Formula  Case  Theory  Remark  Result
Si(001)-(2×1):H  reaction Ge2H6(g) + H* → GeH3* + GeH4(g) (exchange with a surface group; the molecule's Ge atom gives one of its own H atoms to the leaving group, and takes the surface's) at a surface Si atom, 2.36 nm² surface cell  HSE06-D3(BJ)//r2SCAN+rVV10  not checked against measurements  adsorption energy before reaction, E(adsorbed) − E(separated) -0.54 eV; E(separated products) − E(separated reactants) -0.26 eV; product-complex energy relative to the separated reactants (products adsorbed, not yet desorbed) -0.49 eV; desorption energy of the gaseous product 0.23 eV
SiO2(101) surface (α-cristobalite) bearing 4.9 OH/nm² as single silanols  reaction O-H* + Ir(EtCp)(cod) → O-Ir(cod)* + EtCpH (first ligand exchange; cod = 1,5-cyclooctadiene), 1.63 nm² surface cell  HSE06-D3(BJ)//r2SCAN+rVV10  not checked against measurements  adsorption energy before reaction, E(adsorbed) − E(separated) -1.04 eV; E(separated products) − E(separated reactants) 1.50 eV; E_rxn at the most stable site found (separated products vs. separated reactants) 0.82 eV; product-complex energy relative to the separated reactants (products adsorbed, not yet desorbed) 0.05 eV; desorption energy of the gaseous product 1.45 eV